First-principles data

According to DFT-LDA, monoclinic YLuGe$_2$O$_7$ (C2, no. 5) has a reciprocal of the direction-averaged inverse hole effective mass of 2.095 m_0.
At the r²SCAN+D3(BJ) level, monoclinic RbIBr (C2/m, no. 12) (remark: doubtful) shows a reciprocal of the direction-averaged inverse hole effective mass of 2.634 m_0.
According to GGA-PBEsol, rhombohedral K$_2$LiSb (R3m, no. 160) has a reciprocal of the direction-averaged inverse hole effective mass of 0.359 m_0, a VRH shear modulus G of 8.72 GPa, an E$_{Hill}$ of 21.15 GPa, a second-order elastic constant C$_{11}$ of 38.04 GPa, a second-order elastic constant C$_{12}$ of 11.04 GPa and a second-order elastic constant C$_{13}$ of 5.86 GPa.
According to EV93, K2Al2P2S (C2/m) has a reciprocal of the direction-averaged inverse hole effective mass of 0.626 m_0.
At the HISS level, orthorhombic CdHg$_2$ZnTe$_2$S$_2$ (Amm2, no. 38) shows a reciprocal of the direction-averaged inverse hole effective mass of 0.205 m_0 and a CdHg$_2$ZnTe$_4$–CdHg$_2$ZnS$_4$ mixing energy (Amm2 endmembers as reference) of 49.32 meV per atom.
According to LAK, CsLaSe2 (R-3m) has a reciprocal of the direction-averaged inverse hole effective mass of 0.719 m_0.
At the GGA-PBEsol level, orthorhombic In$_3$BP$_3$Sb (Amm2, no. 38) shows a reciprocal of the direction-averaged inverse hole effective mass of 0.081 m_0, a VRH shear modulus G of 36.00 GPa, an E$_{Hill}$ of 92.17 GPa, a ν (Hill average) of 0.280 and a hardness (Vickers, empirical estimate) of 5.436 GPa.
According to r²SCAN, monoclinic Cu$_2$HgCl$_2$Br$_2$ (C2, no. 5) (remark: doubtful: the gap is so narrow that the bands may be inverted) has a reciprocal of the direction-averaged inverse hole effective mass of 0.906 m_0.
According to r²SCAN, monoclinic HfPt$_2$S$_6$ (C2/m, no. 12) has a reciprocal of the direction-averaged inverse hole effective mass of 1.383 m_0.
According to MVS, Mg2HgZn2Te5 (R3m) has a reciprocal of the direction-averaged inverse hole effective mass of 0.399 m_0.
At the GGA-PBEsol level, monoclinic CsInTe$_2$ (C2, no. 5) shows a reciprocal of the direction-averaged inverse hole effective mass of 0.406 m_0, a VRH shear modulus G of 3.85 GPa, an E$_{Hill}$ of 10.19 GPa, a ν (Hill average) of 0.323 and a longitudinal acoustic velocity (polycrystalline average) of 1.865 km/s.
According to r²SCAN, monoclinic AlGa$_3$Se$_2$S$_2$ (Pm, no. 6) has a reciprocal of the direction-averaged inverse hole effective mass of 0.471 m_0.
At the r²SCAN level, Mg3HgSSe3 (Amm2) shows a reciprocal of the direction-averaged inverse hole effective mass of 0.439 m_0 and a max. Γ phonon freq. (computed cell) of 329.6 cm^-1.
At the r²SCAN level, orthorhombic CdHgZnTe$_3$ (Imm2, no. 44) shows a reciprocal of the direction-averaged inverse hole effective mass of 0.143 m_0.
At the GGA-PBEsol level, rhombohedral K$_5$AuAs$_2$ (R-3m, no. 166) (remark: doubtful) shows a reciprocal of the direction-averaged inverse hole effective mass of 2.258 m_0.
At the GGA-PBEsol level, rhombohedral BaHfF$_6$ (barium hexafluorohafnate) (R-3m, no. 166) (remark: doubtful) shows a reciprocal of the direction-averaged inverse hole effective mass of 3.214 m_0.
At the r²SCAN level, monoclinic Na$_3$AgAu$_2$F$_6$ (C2/m, no. 12) (remark: doubtful) shows a reciprocal of the direction-averaged inverse hole effective mass of 7.593 m_0.
At the r²SCAN level, In4AlP4Sb (Imm2) (remark: doubtful) shows a reciprocal of the direction-averaged inverse hole effective mass of 0.186 m_0.
According to AM05, orthorhombic CsMgAgS$_2$ (Cmme, no. 67) (remark: doubtful) has a reciprocal of the direction-averaged inverse hole effective mass of 0.637 m_0.
According to GGA-PBEsol, Na3Br2Cl (Cmcm) has a reciprocal of the direction-averaged inverse hole effective mass of 1.238 m_0, a VRH shear modulus G of 12.19 GPa, an E$_{Hill}$ of 30.99 GPa, a ν (Hill average) of 0.271 and a longitudinal acoustic velocity (polycrystalline average) of 3.624 km/s.
At the GGA-PBEsol level, rhombohedral CdSnO$_3$ (cadmium metastannate) (R-3c, no. 167) shows a reciprocal of the direction-averaged inverse hole effective mass of 2.059 m_0, a VRH shear modulus G of 69.68 GPa, an E$_{Hill}$ of 184.0 GPa, an energy relative to the R-3 phase of 32.06 meV per atom and a ν (Hill average) of 0.321.
According to GGA-PBEsol, Sr2CdO3 (Immm) has a reciprocal of the direction-averaged inverse hole effective mass of 1.393 m_0, a VRH shear modulus G of 39.92 GPa, an E$_{Hill}$ of 104.3 GPa, a ν (Hill average) of 0.307 and a longitudinal acoustic velocity (polycrystalline average) of 4.964 km/s.
According to r²SCAN+rVV10, Cr2AlGaS6 (Cm) has a reciprocal of the direction-averaged inverse hole effective mass of 2.678 m_0, a max. Γ phonon freq. (computed cell) of 505.4 cm^-1, a maximum atom-resolved spin moment of 2.893 μB and a CrAlS$_3$–CrGaS$_3$ mixing energy (Cmc21 endmembers as reference) of -0.035 meV per atom.
According to SCAN, orthorhombic CuAlSTe (I2$_1$2$_1$2$_1$, no. 24) (remark: doubtful) has a reciprocal of the direction-averaged inverse hole effective mass of 0.391 m_0.